Simulation summary

| Formula | Space group | Method | Formation enthalpy [eV atom⁻¹] |
|---|---|---|---|
| Be2YKF8 | R32, #155 | HSE06 | -3.62 |